compound & symmetry & system & theory & remark & ionization potential [eV] & lab value \\
\hline
CdI2-type MgCl$_2$ & - & nanosheet, 1 layer & PBE+D3(BJ) & - & 8.22 & - \\
GeSiO4 & I41md & (110) surface, 8.6 Å film & HSE06@PBE & - & 9.84 & - \\
AlGa$_2$As$_3$(010) slab & No. 36 & 10.4 Å film & r2SCAN meta-GGA & - & 5.27 & - \\
orthorhombic CuSrO$_2$(001) slab & - & 8.0 Å film & GGA-PBE & - & 3.95 & - \\
InGaAlP3 & Imm2 & (010) surface, 9.9 Å film & PBE+D3(BJ) & - & 5.33 & - \\
MgPbSeTe(11-20) slab & No. 160 & 4.3 Å film & HSE06 hybrid DFT & - & 5.71 & - \\
GaAgO$_2$(11-20) slab & No. 156 & 4.8 Å film & GGA-PBE & doubtful: the cells may differ in a second way, such as a distortion that only some of them made, so their differences needn't come from the stated change & 6.24 & - \\
Si$_3$Ge$_2$Sn(11-20) slab & No. 156 & 4.1 Å film, hydrogen-capped & DFT-LDA & - & 4.98 & - \\
Sb$_2$S$_3$ & - & nanosheet & r2SCAN meta-GGA & - & 6.24 & - \\
GaIn$_2$Sb$_3$(11-20) slab & No. 156 & 9.0 Å film & PBE+D3(BJ) & - & 4.54 & - \\
AlBN2 & R3m & (11-20) surface, 7.2 Å film & r2SCAN meta-GGA & - & 5.01 & - \\
GaN(10-10) slab & - & 11.0 Å film & HSE06@PBE & - & 6.54 & GaN (P63mc): ionisation energy 7.5 eV (p-type; sum of electron affinity and band gap) \\
SnSi2Ge3 & Pmn21 & (100) surface, 6.1 Å film, hydrogen-capped & HSE06 hybrid DFT & - & 5.09 & - \\
Cu$_3$AuO$_2$(0001) slab & No. 166 & 8.7 Å film & WC & - & 5.51 & - \\
ordered Ga$_{0.5}$Al$_{0.5}$N(11-20) slab & No. 156 & 9.5 Å film & GGA-PBE & - & 5.80 & - \\
BiSbSeTe$_2$ & No. 160 & nanosheet, 1 layer & r2SCAN+D3(BJ) & doubtful & 5.13 & - \\